First-principles data

In5PAs3Sb (Cm), neutral In vacancy (site 4 of 5), 30-atom cell by GGA-PBE -> computed HOMO-LUMO gap 0.000 eV
Ag2GaAlS4 (I-4), Co(Ga) defect, 1 of 5 replaced by PBEsol0 -> computed HOMO-LUMO gap 1.598 eV, net μ_spin per cell 4 μ_B, highest spin magnetic moment among all atomic sites 2.614 μ_B
InGaAlSb3 (Imm2), Ge(Sb) defect (next to 2 Ga and 2 In), 16.7% Ge-doped by GGA-PBEsol -> computed HOMO-LUMO gap 0.000 eV, computed largest Eg near the Fermi energy 0.201 eV
Sn2Si4C3Ge3 (P3m1), N substituting for C (site 2 of 3), 16.7% N by RPBE -> computed HOMO-LUMO gap 0.000 eV
WMo3S8 (Imm2), Sb substituting for Mo (site 2 of 2), 1 in 6 by GGA-PBE -> computed HOMO-LUMO gap 0.000 eV
Pb2ZrTiO6 (Pmm2), neutral V(O) defect (next to 2 Zr), cell size N_atoms = 30 by PBE0 -> computed HOMO-LUMO gap 2.363 eV
ordered Ge0.75Si0.25 (P3m1) by PW91 -> computed HOMO-LUMO gap 0.168 eV
ordered MoSe1.5Te0.5 (P3m1), neutral V(Se) defect (site 3 of 3), cell size N_atoms = 24 by PBE+D3(BJ) -> computed HOMO-LUMO gap 0.110 eV